[rev-vdW-DF2] hydroxylated α-cristobalite SiO₂(101) (single silanols, 4.9 OH/nm²), band of the O-H stretch of hydrogen-bonded OH bonded to Si (one mode per cell) at the reacting site after the step O-SiMe3* + MoO2Cl2 → O-MoO2Cl* + SiMe3Cl (earlier: SiMe3(NMe2) binds at O-H and loses NMe2 as HNMe2), A_cell = 1.6 nm² (remark: not checked against measurements; the product may have lower forms): infrared intensity per cell for polarization perpendicular to the surface = 150 km/mol
[DFT (PBEsol)] otherwise H-covered Si(110), band of the bend of SiH bonded to Ge and two Si (2 modes per cell) beside the reacting site before the step GeH4(g) → GeH3* + H* (at two bonded surface atoms (bare Ge and bare Ge)), 1.3 nm² cell (remark: not checked against measurements; rough, from few k-points): infrared band strength per cell, summed over the two in-plane axes = 510 km/mol